Computed values

monoclinic HfO2, interstitial Ag atom, charge +2, spin 1/2, about Ci symmetry, nucleus: O with 3 Hf at 2.03 to 2.14 Å, 4.74 Å from the atom with the most spin, mean of 2 alike / HSE / ¹⁷O HFC principal value Aii (lowest in magnitude): -0.76 MHz / ¹⁷O principal hyperfine coupling constant (middle by magnitude): -0.87 MHz / principal component of A(¹⁷O) with the largest absolute value: -4.81 MHz / core correction A1c to the ¹⁷O Fermi-contact hyperfine coupling: 1.05 MHz
m-ZrO2, defect pair of Ga substituting for Zr and Ga substituting for Zr, charge -1, spin 1/2, about C1 symmetry, nucleus: O with 2 Zr at 2.02 to 2.04 Å and 1 Ga at 2.07 Å, 2.56 Å from the atom with the most spin / HSE (remark: this charge is never the stable one) / ¹⁷O HFC principal value Aii (lowest in magnitude): -0.08 MHz / ¹⁷O principal hyperfine coupling constant (middle by magnitude): -0.20 MHz / principal component of A(¹⁷O) with the largest absolute value: -23.9 MHz / core correction A1c to the ¹⁷O Fermi-contact hyperfine coupling: 6.41 MHz
HfZrO4 (No. 7), defect pair of N substituting for O and Al substituting for Zr, polar orthorhombic phase, Hf and Zr in alternate (001) planes, charge -1, spin 1/2, on the O site with 1 Hf and 2 Zr at a mean 2.11 Å, about C1 symmetry, nucleus: O with 2 Hf at 2.12 to 2.27 Å and 2 Zr at 2.14 to 2.28 Å, 2.91 Å from the atom with the most spin / HSE / ¹⁷O HFC principal value Aii (lowest in magnitude): -3.66 MHz / ¹⁷O principal hyperfine coupling constant (middle by magnitude): -3.67 MHz / principal component of A(¹⁷O) with the largest absolute value: -12.7 MHz / core correction A1c to the ¹⁷O Fermi-contact hyperfine coupling: 2.21 MHz
alpha-Al2O3 (No. 167), defect pair of Zn substituting for Al and C substituting for Al, charge +2, spin 1, about C1 symmetry, nucleus: O with 2 Al at 1.86 to 1.90 Å and 1 Zn at 1.96 Å, with the most spin / HSE / ¹⁷O HFC principal value Aii (lowest in magnitude): 32.4 MHz / ¹⁷O principal hyperfine coupling constant (middle by magnitude): 34.9 MHz / principal component of A(¹⁷O) with the largest absolute value: -147 MHz / core correction A1c to the ¹⁷O Fermi-contact hyperfine coupling: 51.6 MHz